First-principles data

PET-OMat-S (machine-learned potential) gives Fe₃Ru₅Co₂Ni₄ (No. 38) a formation enthalpy of 0.12 eV atom⁻¹.
LDA gives Au2Cu2Sn (P4/mbm) (remark: doubtful: it includes the strain energy of another functional's geometry) a formation enthalpy of -0.03 eV atom⁻¹.
HSE06 predicts that K₂NiCl₄ (No. 139) has a formation enthalpy of -1.71 eV atom⁻¹.
MACE-MPA-0 (machine-learned potential) gives pyrite-type CdO₂ a formation enthalpy of -0.71 eV atom⁻¹.